Calculated properties

WC (space group P-6m2, No. 187), hydrogen interstitial defect (H(i)), most favorable position, H surrounded by 3 W and 6 C atoms, with respect to H in gaseous H2 by r²SCAN (remark: not checked against measurements) → solution energy E_sol excluding zero-point energy 0.60 eV, ZPE-corrected solution energy 0.75 eV
adsorbed MoO3 on Mo(111) by r2SCAN+rVV10//rev-vdW-DF2 (remark: the same calculation in rev-vdW-DF2 missed its lab check) → E_ads (negative if bound) -8.36 eV, formation energy with Mo(s), H2O(g) and H2(g) as reference states -4.85 eV
hafnon (HfSiO4), nitrogen–vacancy defect pair (N(O)–V(O)), charge 0, spin 1/2, about Cs symmetry, nucleus: O with 1 Si at 1.64 Å and 2 Hf at 2.11 to 2.24 Å, 1.64 Å from the atom with the most spin, mean of 2 alike by DD-PBE0 on HSE06 geometries (remark: this charge is never the stable one) → isotropic ¹⁷O hyperfine constant A_iso -25.3 MHz, ¹⁷O axial hyperfine parameter b with A∥ = a + 2b -6.92 MHz, eQV_zz/h at the ¹⁷O nucleus -2.86 MHz, atomic spin population (Voronoi partitioning) 0.042 electrons
the reaction CHC(O)CF(O)O* → CHC(O)CFO* + O* on Cu(111) by optB88-vdW//rev-vdW-DF2 (remark: the same calculation in rev-vdW-DF2 missed its lab check) → E_a from the adsorbed reactant 0.28 eV
CCHCHCCHCHCH2CO(ads) → CCHCHCCHCHCHCO(ads) + H(ads) on the Rh(211) surface by optB88-vdW//rev-vdW-DF2 (remark: not checked against measurements) → Δ_rE for separately adsorbed species 0.00 eV
the CsCl-type NiAl(110) / 27.6 O atoms per nm² / CsCl-type NiAl(110) junction, listed from the bottom up, close-packed rows parallel by PBEsol + Landauer transport (remark: the same calculation in r2SCAN missed its lab check on sharp joins of pure metals; an idealized interface; tunneling, so only an order of magnitude; its magnetic state is unsure; a lower structure may exist) → spin-up specific resistance 242 fΩ m², spin-down areal resistance 242 fΩ m²
sinoite (Si2N2O), boron-for-silicon substitution (B(Si)), lowest-energy configuration for each charge state by HSE (remark: not checked against measurements) → acceptor level (−/0) above E_v 1.06 eV, d(E_T − E_V)/dp, 0/-1 level 13 meV/GPa, pressure coefficient of E_C − ε(0/-1) 45 meV/GPa
amorphous Si3N4 with 4.3 NH2 and 4.3 NH per 100 Å² of surface, bis(ethylcyclopentadienyl)ruthenium adsorbed on a full inhibitor layer of trichloro(propyl)silane (bound by Si(nPr)Cl3 + H* → SiC3H7Cl2* + HCl; 2.6 per nm²), less one molecule per cell,, slab cell with a surface area of 1.16 nm² by transition-state theory on optB88-vdW//r2SCAN+rVV10 (remark: not checked against measurements; one patch of a glass that a learned potential made; the slab has a lower form; with estimated vibrations) → Arrhenius activation energy of molecular desorption at 250 °C 0.88 eV, log10 of the molecular desorption rate constant in s⁻¹ at 150 °C 7.7, log10 of the molecular desorption rate constant in s⁻¹ at 250 °C 9.8, log10 of the molecular desorption rate constant in s⁻¹ at 350 °C 11.1